With PBEsol, we obtain for L12 Pd3Au (remark: doubtful) a near-Fermi-level density of states (DOS, window half-width ≈ 0.4 eV) of 1.183 states/eV per atom.
With r²SCAN, we obtain for nickel disilicide [I4/mcm] (with +0.8% equibiaxial strain applied parallel to (001)) a near-Fermi-level density of states (DOS, window half-width ≈ 0.4 eV) of 0.271 states/eV per atom.
With PBE, we obtain for Hf2CSn MAX phase [P63/mmc] (remark: doubtful) a near-Fermi-level density of states (DOS, window half-width ≈ 0.4 eV) of 0.365 states/eV per atom.
Calculations on an Au-for-Ru substitution (next to 3 Cu, 3 Mo and 6 Ru) in MoRu3Cu2 [P-6m2] (16.7% Au doping) with r²SCAN yield a near-Fermi-level density of states (DOS, window half-width ≈ 0.4 eV) of 0.929 states/eV per atom.
With PBEsol, we obtain for a neutral vacant Ge site (next to 2 Ge, 3 Si, 2 Ta and 3 W) in ordered TaWGe1.5Si2.5 [Pm] (24-atom supercell) a near-Fermi-level density of states (DOS, window half-width ≈ 0.4 eV) of 0.387 states/eV per atom.
With PBEsol, we obtain for Ta3Hf2C5 [Cm] a near-Fermi-level density of states (DOS, window half-width ≈ 0.4 eV) of 0.594 states/eV per atom.
With WC, we obtain for C substituting for N (next to 2 Ta and 4 W) in TaW2MoN4 [Amm2] (25% C) a near-Fermi-level density of states (DOS, window half-width ≈ 0.4 eV) of 0.369 states/eV per atom.
With LDA (VWN), we obtain for a Cl-for-S substitution (site 3 of 4) in ordered MoSSe0.25Te0.75 [P3m1] (25% Cl doping) a near-Fermi-level density of states (DOS, window half-width ≈ 0.4 eV) of 0.297 states/eV per atom.
With LAK, we obtain for MnFeTa2O8 [Cm] (remark: doubtful) a near-Fermi-level density of states (DOS, window half-width ≈ 0.4 eV) of 0.197 states/eV per atom and a spin polarization near the Fermi level of -10.76 %.
Calculations on a neutral Au vacancy (next to 10 Au and 2 Sn) in Au5Sn [R32] (24-atom cell) with PBE (remark: doubtful: the k-mesh, or the interpolation on it, may be too coarse) yield a near-Fermi-level density of states (DOS, window half-width ≈ 0.4 eV) of 0.302 states/eV per atom.
Calculations on HfTa2C3 [P-3m1] with LDA yield a near-Fermi-level density of states (DOS, window half-width ≈ 0.4 eV) of 0.264 states/eV per atom.
With PBEsol, we obtain for ordered NiGe0.25Si0.75 [Pm] a near-Fermi-level density of states (DOS, window half-width ≈ 0.4 eV) of 0.303 states/eV per atom.
Calculations on an O-for-N substitution (site 6 of 6) in Ta3Mo2CrN6 [P3m1] (5.56% O doping) with PBEsol yield a near-Fermi-level density of states (DOS, window half-width ≈ 0.4 eV) of 0.464 states/eV per atom.
Calculations on a Br-for-Se substitution in a sheet of TaWS3Se (25% Br doping) with r²SCAN yield a near-Fermi-level density of states (DOS, window half-width ≈ 0.4 eV) of 0.358 states/eV per atom.
With PBE+D3(BJ), we obtain for I substituting for S in NbWS2Se2 [P-6m2] (1 in 8) a near-Fermi-level density of states (DOS, window half-width ≈ 0.4 eV) of 0.412 states/eV per atom.
Calculations on Sn substituting for Sb (7-fold site) in Mo3Sb7 [Im-3m] (3.57% Sn) with r²SCAN yield a near-Fermi-level density of states (DOS, window half-width ≈ 0.4 eV) of 0.790 states/eV per atom.